Within r²SCAN ΔSCF on r²SCAN+rVV10 geometries, a Zr atom (in C6H17N2OZr; bonded to 2 N and O, and to 2 O of the surface) of the adsorbed product of the step O-Zr(NEtMe)3* + H2O → O-Zr(NEtMe)2(OH)* + HNEtMe (earlier: Zr(NEtMe)4 binds at O-H and loses NEtMe as HNEtMe) on hydroxylated m-ZrO2(-111) slab with 4.5 bridge-bonded OH per nm² of surface (adsorbed at an areal density of 0.75/nm²) (remark: its lab check passed, but had no case like this; its calibration, in a metal, may not carry over; the product may have lower forms; less sure for a transition metal in a compound) is found to have a Zr 3d5/2 binding energy (referenced to the vacuum level of the adsorbate-free surface, calibrated to one measured line) of 185.59 eV.